Simulation summary

r2SCAN predicts that Co5Au2Al6 [P4/mmm] has an average volume per atom of 12.5 Å³/atom.

r2SCAN predicts that Hf3AsN3 [C2/m] has an average volume per atom of 15.7 Å³/atom.

r2SCAN+rVV10 gives Na2Zn7Sn2As8 [P-4m2] an average volume per atom of 22.0 Å³/atom.

r2SCAN+U predicts that BeCo2O4 [Pnma] has an average volume per atom of 8.1 Å³/atom.

HSE06 gives Sr2CoSi2O7 [P-42_1m] an average volume per atom of 13.9 Å³/atom.

r2SCAN+rVV10 predicts that Cs6Ta5NbBrF35 [P1] has an average volume per atom of 17.9 Å³/atom.

r2SCAN+U predicts that Na4Mn11O24 [C2/m] has an average volume per atom of 12.2 Å³/atom.

r2SCAN gives Ba3Ge4Se [I4/mcm] an average volume per atom of 31.4 Å³/atom.

r2SCAN gives MnAl2B [Cmcm] an average volume per atom of 11.7 Å³/atom.

r2SCAN+U gives KAgMo3O10 [Pnma] an average volume per atom of 14.1 Å³/atom.

r2SCAN+U gives cubic perovskite AgNiF3 [Pm-3m] an average volume per atom of 12.3 Å³/atom.

r2SCAN gives V13S24 [C2/m] an average volume per atom of 23.0 Å³/atom.

r2SCAN+rVV10 gives Hg2Zn2Se3S [Pc] an average volume per atom of 24.6 Å³/atom.

r2SCAN gives HfZrCN [P4/mmm] an average volume per atom of 12.3 Å³/atom.

r2SCAN gives Ni4TlPb4Bi8 [Pm] an average volume per atom of 29.7 Å³/atom.

HSE06+D3 predicts that LuYTe3 [R3m] has an average volume per atom of 31.6 Å³/atom.